First-principles data

| Crystal | Space group | Method | Result |
|---|---|---|---|
| Ba2CaAg3Sn4 | P-4m2, No. 115 | r2SCAN meta-GGA | Ba 5d contribution to N(EF) in states per eV per Ba atom 0.47; Ca 3d contribution to N(EF) in states per eV per Ca atom 0.51; Ag 4d contribution to N(EF) in states per eV per Ag atom 0.099; Sn 5s contribution to N(EF) in states per eV per Sn atom 0.038; Sn 5p contribution to N(EF) in states per eV per Sn atom 0.97 |
| Pt2InSn | P-6m2, No. 187 | r2SCAN meta-GGA | bulk modulus B 139 GPa |